r²SCAN+rVV10 run on InPbClI2 (space group Cmcm), sheet, 2 layers finished: electron affinity = 3.15 eV
optB86b-vdW run on monoclinic MgHg2Te3 (space group Cc), (010) surface, 20.6 Å thick film finished: electron affinity = 4.57 eV
r2SCAN run on orthorhombic Rb2NiS2 (space group Immm), (100) surface, 10.3 Å thick film finished: electron affinity = 1.92 eV
r²SCAN+rVV10 run on orthorhombic GeO2 (space group Pna21), (010) surface, 10.8 Å thick film finished: electron affinity = 5.29 eV
r2SCAN run on Cs2In2As2S, (110) thin film, ca. 12 Å thick, in the ordered crystal's own setting, outermost Cs sites occupied by K finished: electron affinity = 2.53 eV
HSE06@PBE run on powellite (CaMoO4), (001) surface, 11.3 Å thick film finished: electron affinity = 3.37 eV
PBEsol run on tetragonal CdSn4Se5 (space group I4/m), (100) surface, 14.0 Å thick film finished: electron affinity = 4.02 eV
r2SCAN run on trigonal CaMg5As4 (space group P-3m1), (11-20) surface, 4.3 Å thick film finished: electron affinity = 3.07 eV
HISS run on tetragonal Cd3Hg2S4Se (space group I-4m2), (100) surface, 6.3 Å thick film finished: electron affinity = 4.03 eV
PBEsol run on KAl2NbO6 (space group C2/c), (001) surface, 11.3 Å film finished: electron affinity = 3.38 eV
HSE06 run on trigonal KRhSe2 (space group P-3m1), (10-10) surface, 9.9 Å thick film finished: electron affinity = 3.41 eV
HSE06 run on tetragonal Al2BP2As (space group I-4m2), (100) surface, 7.3 Å thick film finished: electron affinity = 4.56 eV